DFT results

formula  symmetry  case  functional  remark  result
CH<sub>3</sub>F<sub>2</sub>NOS  P-1, triclinic  -  HSE06+D3(BJ)  -  computed smallest direct gap 6.801 eV
Sn<sub>3</sub>V<sub>2</sub>Se<sub>10</sub>  P-3m1, trigonal  at 2 GPa  r2SCAN+D3(BJ)  -  change in volume -5.348 %
Zn<sub>2</sub>Cu<sub>2</sub>Mg<sub>3</sub>P<sub>4</sub>  P-3m1, trigonal  uniaxial strain ε = -1.6% along [11-20]  PBEsol  -  volume 16.0 Å³ per atom
Nb<sub>4</sub>Ti<sub>2</sub>ZrHfGe<sub>4</sub>  Amm2, orthorhombic  at 4 GPa  vdW-DF2  -  density of states within about 0.4 eV of the Fermi level 0.550 states/eV per atom
SnPbSr<sub>4</sub>S<sub>6</sub>  C2/m, monoclinic  -  r²SCAN  -  computed smallest direct gap 2.170 eV
ScGe2SbTe5  P3m1  at 3 GPa  r2SCAN+rVV10  -  lattice constant a 4.129 Å; lattice constant c 16.70 Å; density 6.397 g/cm³; mean distance to the nearest neighbour 2.882 Å; shortest distance from Sb to its first shell of neighbours 2.925 Å; longest distance from Sb to its first shell of neighbours 3.195 Å
AgCu2AsSe4  P-42m  -  r²SCAN  doubtful: it relaxed to a cell whose proportions differ from the given one's by over 8%  energy of formation 0.01 eV per atom
Mg4MnSe4Te  I-4  -  PBEsol  -  elastic Debye temperature 215.7 K
In<sub>3</sub>Zr<sub>2</sub>Hf<sub>3</sub>  Immm, orthorhombic  -  MACE-MPA-0 (machine-learned potential)  -  bulk modulus 110 GPa
SrAg2S2  C2/c  -  HSE06  -  computed smallest direct gap 1.842 eV
NiCoHfSi<sub>3</sub>  R3m, rhombohedral  +0.5% (0001) biaxial strain  LDA  -  computed band gap 0.00 eV
C<sub>12</sub>H<sub>11</sub>Cl<sub>3</sub>CoN<sub>6</sub>  P-1, triclinic  at 2 GPa  PBEsol+DMFT  -  computed band gap 2.51 eV
Ni<sub>7</sub>Pt  P-6m2, hexagonal  -  r²SCAN  -  net moment 0.67 μB per atom
Sr2Cu2SiGe3  Amm2  -  PET-OMAD-S (machine-learned potential)  -  lowest optical phonon at the zone centre (negative if imaginary) 48.92 cm⁻¹
Nb<sub>2</sub>Ti  Cmcm, orthorhombic  -  SevenNet-l3i5 (machine-learned potential)  -  volume 17.8 Å³ per atom
BiCdIn  Pnma, orthorhombic  -  TM  doubtful  density of states within about 0.4 eV of the Fermi level 0.446 states/eV per atom